Computed values

Al₃Ag (space group Pm-3m)
functional: DFT-PBE
atomic volume: 17 Å^3/atom